Simulation summary

crystal & system & functional & remark & segregation energy from a substitutional site in bulk CuAl2 (negative if bound) [eV] \\
\hline
Co substituting for Al at the (101)[010] symmetric tilt grain boundary in θ-CuAl2 & substituting for Al 3.5 Å from the boundary plane, one solute atom per 0.92 nm² & r²SCAN & not checked against measurements; a lower structure of the clean boundary exists & -0.07 \\